Q: What does SOGGA give for Cs_Ba in tetragonal BaCuN (barium copper nitride) (space group P4_2/mmc) (1-in-8 replacement)?
A: The calculated gap between filled and empty levels is 0.000 eV.